{"compound": "YCuS2 (001)", "space_group": "P2_12_12_1", "system": "slab thickness = 18.5 Å", "method": "DFT (PBEsol)", "EA [eV]": 4.49}
{"compound": "Cd2Hg4Se3Te3", "space_group": "Cm", "method": "HSE06 hybrid DFT", "calculated widest DOS gap near the Fermi level E_F [eV]": 0.259, "calculated HOMO-LUMO gap [eV]": 0.259}
{"compound": "lanthanum cobaltite (100)", "space_group": "Pnma", "system": "slab thickness = 10.6 Å", "method": "HSE06 hybrid DFT", "ionisation energy [eV]": 6.39}
{"compound": "SrCaGe (10-10)", "space_group": "P-62m", "system": "slab thickness = 6.9 Å", "method": "DFT (PBEsol)", "vacuum work function [eV]": 2.52}
{"compound": "ZnB2C8N8", "space_group": "P-3m1", "method": "DFT-LDA", "calculated band gap [eV]": 5.43}
{"compound": "FeZrAs2", "space_group": "P4/nmm", "system": "neutral As-on-Fe antisite, 32-atom cell, from the pure elements", "method": "vdW-DF-cx", "remark": "doubtful: it includes the strain energy of another functional's geometry", "formation energy [eV]": 2.70}
{"compound": "TaPt3Ni", "space_group": "C2/c", "system": "(001) surface, 4.4 Å film", "method": "HSE06 hybrid DFT", "remark": "doubtful: it includes the strain energy of another functional's geometry", "E_surf [J/m2]": 2.02}
{"compound": "YAsTe", "space_group": "P4/nmm", "method": "r2SCAN meta-GGA", "a-axis lattice constant [Å]": 4.065, "lattice constant c [Å]": 9.177}
{"compound": "RuIn3", "space_group": "Pnma", "system": "(100) surface, 3.6 Å film", "method": "HISS", "remark": "doubtful: it includes the strain energy of another functional's geometry", "E_surf [J/m2]": 0.91}
{"compound": "Sc2Pd3Al (10-10)", "space_group": "P-3m1", "system": "slab thickness = 7.8 Å", "method": "DFT (PBEsol)", "vacuum work function [eV]": 3.86}
{"compound": "MgV2ZrO6", "space_group": "R3", "system": "neutral Vac_{O} (site 2 of 2), 40 atoms per supercell", "method": "HSEsol", "calculated HOMO-LUMO gap [eV]": 0.960, "total spin moment per cell [μ_B]": 16, "highest spin moment of any atom [μ_B]": 1.734}
{"compound": "FeRhSe2", "space_group": "P-4m2", "system": "atomically thin sheet, 3-layer", "method": "HSE06+D3(BJ)", "vacuum work function [eV]": 4.18}
{"compound": "LaPd4Ag2", "space_group": "I4/mmm", "system": "Cu_{Ag}, 1/8 substitution", "method": "HISS", "N(E) within ~0.4 eV of E_F [states/eV per atom]": 0.279}
{"compound": "ordered Sn0.4Ge0.2Si0.4", "space_group": "C2/m", "system": "As_{Ge}, 1/6 substitution", "method": "r2SCAN meta-GGA", "N(E) within ~0.4 eV of E_F [states/eV per atom]": 0.275}
{"compound": "InGa3Al2Te6", "space_group": "Cm", "method": "HLE17", "calculated band gap [eV]": 1.55}
{"compound": "Sc4Rh2PtGa", "space_group": "R-3m", "system": "neutral V_{Ga}, 32-atom supercell, referenced to the pure elements", "method": "HSE06 hybrid DFT", "remark": "doubtful: it includes the strain energy of another functional's geometry", "formation energy [eV]": 1.21}